{"formula": "AuAl₂", "sg": "Fm3̄m", "case": "F trapped at a vacancy of Al, F in 1-fold Al coordination", "xc": "r2SCAN+rVV10 on rescaled r2SCAN geometries", "remark": "not checked against measurements; it has a very soft mode at the vacancy, so its vibrations are rough", "F–vacancy binding energy (relative to interstitial F, positive for attraction, with r2SCAN ZPE correction) [eV]": 0.86}
{"formula": "ZrN", "sg": "Fm3̄m", "case": "F trapped at a vacancy of Zr, F with 3 Zr and 4 N neighbors", "xc": "PBEsol on rescaled r2SCAN geometries", "remark": "not checked against measurements", "vacancy trapping energy of interstitial fluorine neglecting zero-point energy (positive when trapping is favorable) [eV]": 1.51, "F–vacancy binding energy (relative to interstitial F, positive for attraction, with r2SCAN ZPE correction) [eV]": 1.53}
{"formula": "TaN", "sg": "P6̄2m", "case": "F trapped at a vacancy of Ta, lowest in energy of the symmetry-distinct Ta sites, F coordination: 3 Ta + 6 N", "xc": "PBEsol on rescaled r2SCAN geometries", "remark": "not checked against measurements", "vacancy trapping energy of interstitial fluorine neglecting zero-point energy (positive when trapping is favorable) [eV]": 1.89, "F–vacancy binding energy (relative to interstitial F, positive for attraction, with r2SCAN ZPE correction) [eV]": 1.90}
{"formula": "Ni₂Si", "sg": "Pnma", "case": "F trapped at a vacancy of Ni, energetically preferred Ni site, 1 Si in the coordination shell of F", "xc": "DFT-r2SCAN", "remark": "not checked against measurements", "vacancy trapping energy of interstitial fluorine neglecting zero-point energy (positive when trapping is favorable) [eV]": 1.96, "E_bind(F_i–vacancy) incl. ZPE (attraction positive) [eV]": 1.96}
{"formula": "Pt", "sg": "Fm3̄m", "case": "F trapped at a vacancy, F in 12-fold Pt coordination", "xc": "RPBE on rescaled r2SCAN geometries", "remark": "not checked against measurements; run without spin, though r2SCAN would give the crystal moments", "vacancy trapping energy of interstitial fluorine neglecting zero-point energy (positive when trapping is favorable) [eV]": 2.49, "F–vacancy binding energy (relative to interstitial F, positive for attraction, with r2SCAN ZPE correction) [eV]": 2.53}
{"formula": "Ir", "sg": "Fm3̄m", "case": "F trapped at a vacancy, F in 9-fold Ir coordination", "xc": "DFT-r2SCAN", "remark": "not checked against measurements", "vacancy trapping energy of interstitial fluorine neglecting zero-point energy (positive when trapping is favorable) [eV]": 3.97, "E_bind(F_i–vacancy) incl. ZPE (attraction positive) [eV]": 4.02}
{"formula": "Ni₃Si", "sg": "Pm3̄m", "case": "F trapped at a vacancy of Si, F in 12-fold Ni coordination", "xc": "PBEsol on rescaled r2SCAN geometries", "remark": "not checked against measurements; it has a very soft mode at the vacancy, so its vibrations are rough", "F–vacancy binding energy (relative to interstitial F, positive for attraction, with r2SCAN ZPE correction) [eV]": 3.01}
{"formula": "RhAl", "sg": "Pm3̄m", "case": "F trapped at a vacancy of Rh, F in 2-fold Al coordination", "xc": "DFT-r2SCAN", "remark": "not checked against measurements", "vacancy trapping energy of interstitial fluorine neglecting zero-point energy (positive when trapping is favorable) [eV]": 2.74, "E_bind(F_i–vacancy) incl. ZPE (attraction positive) [eV]": 2.77}